Calculated properties

Ti3Ni3Ge2Si in P-62m, hexagonal / PET-OMat-S (machine-learned potential) / K0: 158 GPa
AgAu3Sb4Te4 in Cm, monoclinic / r2SCAN meta-GGA / K0: 27 GPa
Hf2Rh6C in Fm-3m, cubic / GGA-PBEsol / K0: 257 GPa
TaCu2 in P6/mmm, hexagonal / GGA-PBEsol / K0: 197 GPa
LaAlGe2 in P-3m1, trigonal / HSE06 hybrid DFT / K0: 71 GPa
PdPt3Cu2Al2 in Fmm2, orthorhombic / r2SCAN meta-GGA / K0: 205 GPa
WMo2Si6 in Fmmm / SevenNet-0 (machine-learned potential) / K0: 209 GPa
Sn2GeTe2Se2 in C2/m, monoclinic / DFT-LDA / K0: 52 GPa
YRhZnCd3 in R3m, rhombohedral / SOGGA / K0: 107 GPa
LiNbCoAl in F-43m, cubic / GGA-PBEsol / K0: 155 GPa
Ti3Te in Pm-3n, cubic / GGA-PBEsol / K0: 129 GPa
CuAsO4 in C2/c, monoclinic / GGA-PBEsol / K0: 29 GPa
V-phase Sc2AlSi2 / r2SCAN meta-GGA / K0: 108 GPa
Sc2Pd3Au4 in C2/m / PET-OMAD-S (machine-learned potential) / K0: 154 GPa
Ga3AlB4N8 in P3m1, trigonal / GGA-PBEsol / K0: 249 GPa
CaScCu2Ge2 in P-3m1, trigonal / SevenNet-0 (machine-learned potential) / K0: 75 GPa
Zr6Zn5In in Immm, orthorhombic / SevenNet-l3i5 (machine-learned potential) / K0: 105 GPa
Li2AlPt3Pd6 in C2/m, monoclinic / GGA-PBEsol / K0: 179 GPa
MnAlSi in I4mm, tetragonal / optPBE-vdW / K0: 163 GPa
HfZrN2 in P-6m2, hexagonal / HISS / K0: 286 GPa
FePd4CoPt3 in Cm / EAM (force field) / K0: 239 GPa
Hg2Zn3Te5 in I-4m2, tetragonal / GGA-PBEsol / K0: 47 GPa
Zn3As2O8 in P-1 / PBEsol+U / K0: 76 GPa
MgY2Sc in P4mm / GGA-PBEsol / K0: 44 GPa
Ti6C3N2 in C2/m, monoclinic / GGA-PBEsol / K0: 232 GPa
In4GaAsSb4 in I-4m2, tetragonal / SevenNet-l3i5 (machine-learned potential) / K0: 37 GPa
Mg2CoSn in P6_3/mmc, hexagonal / SevenNet-0 (machine-learned potential) / K0: 90 GPa
LaIr2GaGe in P4/nmm, tetragonal / GGA-PBEsol / K0: 159 GPa
ZrNbSb in Fmmm, orthorhombic / HSE06 hybrid DFT / K0: 141 GPa
Zr5Zn in P4/mmm, tetragonal / SevenNet-l3i5 (machine-learned potential) / K0: 90 GPa
Pd2In3Pb in Fmm2, orthorhombic / MACE-MPA-0 (machine-learned potential) / K0: 65 GPa
Ag3Cu7 in P4/mmm, tetragonal / PET-MAD-S 1.6 (machine-learned potential) / K0: 117 GPa